{"compound": "wurtzite ZnO", "space_group": "No. 186", "system": "complex of a Cu atom occupying a Zn lattice site and a Mg atom occupying a Zn lattice site, charge +1, spin 1, about C1 symmetry, nucleus: Zn with 4 O at 1.95 to 2.04 Å, 3.29 Å from the atom with the most spin", "method": "DD-PBE0 on HSE06 geometries", "quadrupole coupling eQVzz/h of ⁶⁷Zn [MHz]": 11.5, "net spin on the atom (in its Voronoi cell) [electrons]": 0.004}